## cubic MgScAgNi (F-43m)
PBEsol results
elastic constant C44: 45.02 GPa
Drude plasma energy (mean over directions): 5.772 eV
resistivity times mean free path, ρλ (mean over directions): 8.619 10⁻¹⁶ Ω m²
Poisson's ratio (Hill average): 0.340
longitudinal speed of sound in a polycrystal: 4.856 km/s
transverse speed of sound in a polycrystal: 2.390 km/s

## GdAgGa2Al (I-4m2)
PBEsol results
volume: 18.7 Å³ per atom